fluorinated (10-10) facet of wurtzite-phase ZnO carrying 11.9 F per square nanometre, ligand transfer F* + SiI(CH3)3 → I* + SiF(CH3)3, which hands I to a top Zn atom (originally bonded to 4 F and 1 O), A = 1.34 nm² per surface cell
functional: r2SCAN+rVV10
remark: the surface is metastable, as it has a lower form
length of the new I-Zn bond in the product: 2.61 Å

Ru (P6_3/mmc, no. 194), tensile loading in the [2-1-13] direction, uniaxial stress state
functional: DFT (PBEsol)
true tensile stress (at 1% tensile strain): 5.30 GPa
true tensile stress (at 2.5% tensile strain): 12.5 GPa
true tensile stress (at 5% tensile strain): 22.5 GPa

Hf-doped cubic SrTiO3 (Pm-3m) with 6.25% of the Ti sites substituted (1.0×10²¹ cm⁻³), host at its undoped r2SCAN lattice constants, with an ordered array of neutral impurities
functional: r2SCAN meta-GGA
remark: not checked against measurements; forms that distort the whole host were lower
mean linear lattice strain if the cell were freed: 0.320 %
linear lattice strain per dopant density: 3.05 Å³
theoretical change in the band gap from the dopants' lattice strain alone: -0.022 eV

Si(100)-(2×1) with a monolayer of hydrogen (one H on every dimerized Si), reaction Si-H* + SiH3Me → Si-SiH2Me* + H2 (ligand exchange on a hydrogen-ended surface), lateral cell size 1.18 nm²
functional: r2SCAN+rVV10
remark: not checked against measurements
adsorption energy before reaction (negative if bound): -0.22 eV
reaction energy (from the separated reactants to the separated products): -0.19 eV

restructured form of amorphous Al2O3 with F, one impact of a neutral 15 eV Ar atom, at the instant of maximum force on the projectile, normal incidence onto a 0 K slab, aimed 0.1 Å from the highest Al, flight line 0.84 Å from F (1.3 Å above the top) and 0.10 Å from Al (at the top)
functional: r2SCAN+rVV10 on r2SCAN geometries
remark: not checked against measurements; one trajectory, not a mean; a learned potential made the glass
potential energy (relative to the slab at rest and the projectile far away): 4.11 eV

monoclinic ZrO2 (P21/c), Nb on Zr's site next to a vacancy of O, charge -2, spin 1/2, on the O site with 4 Zr at a mean 2.21 Å, about C1 symmetry, nucleus: O with 2 Zr at 1.99 to 2.08 Å and 1 Nb at 2.32 Å, 2.32 Å from the atom with the most spin
functional: PBEsol on HSE06 geometries
isotropic ¹⁷O hyperfine coupling a: -9.49 MHz
axial ¹⁷O hyperfine coupling b (A∥ = a + 2b): -1.34 MHz
quadrupole coupling eQVzz/h of ¹⁷O: -0.79 MHz
net spin on the atom (in its Voronoi cell): 0.014 electrons

SnS-type monolayer of PbGeS2 (Ge and S above, Pb and S below), optimized from a polar starting geometry
functional: HSE06 on r2SCAN+rVV10 geometries
remark: not checked against measurements; another form is lower than the polar one
in-plane 2D polarization: 331 pC/m
electrostatic potential step (vacuum above minus below): -1.386 V
effective charge of a metal atom over its polar displacement: 4.1 e

amorphous Al2O3 with one added Ag atom, E_F halfway between the valence and conduction band edges
functional: DD-PBE0 on r2SCAN geometries
remark: not checked against measurements; a learned potential made the glass
most stable charge state: 1 e

unsupported 6-cation-layer (001) slab cleaved from ferroelectric o-Hf0.5Zr0.5O2 (Pca21), polarization parallel to c, Hf and Zr on alternate planes, 1×2 cell, 2 × (OH⁻ added at the polarization's positive face, H⁺ added at its negative face), 1 Ca substituting Hf and 1 O vacancy per 53 Å² cell, dopants in the outermost cation layer at the polarization's negative face
functional: r2SCAN on r2SCAN+rVV10 geometries
remark: not checked against measurements
solution energy (taking up rock-salt CaO and giving off monoclinic HfO2): -0.972 eV per Ca

HfZrO4 (Pc), C on O's site next to La on Hf's site, polar orthorhombic phase, Hf and Zr in alternate (001) planes, charge 0, spin 1/2, on the O site with 2 Hf and 2 Zr at a mean 2.19 Å, about C1 symmetry, nucleus: Zr with 6 O at 2.05 to 2.18 Å and 1 C at 2.59 Å, 2.59 Å from the atom with the most spin
functional: PBEsol on HSE06 geometries
remark: this charge is never the stable one; the isotropic part lacks core polarization
axial ⁹¹Zr hyperfine coupling b (A∥ = a + 2b): -8.51 MHz

amorphous In-Zn oxide (In:Zn = 2:1), O atom (bonded to 2 In and 2 Zn; 2.70 Å from the defect) at interstitial H (charge -1; as a hydroxyl; nearest metals Zn at 2.4 Å, In at 2.5 Å, Zn at 2.6 Å, In at 2.8 Å and In at 3.1 Å)
functional: r2SCAN meta-GGA
remark: not checked against measurements; a learned potential made the glass; metals trap two of the electrons, and in HSE06 such forms are almost never as stable as charge +1; includes a lasting rearrangement of the glass; without the cell's charged background, about 0.2 eV higher per unit of positive charge; with the core hole its sign may differ
initial-state O 1s binding-energy shift (relative to its element's mean in the defect-free film): -0.19 eV
initial-state O 1s binding-energy shift (relative to the same atom without the defect): 0.03 eV

CO_S in free-standing monolayer 1T-HfS2
functional: HSE06 hybrid DFT
remark: a charge is only barely stable; such values missed their lab check
transition level above valence band (-1/-2): 1.70 eV
transition level below conduction band (-1/-2): 0.48 eV
transition level relative to the vacuum level (-1/-2): -5.36 eV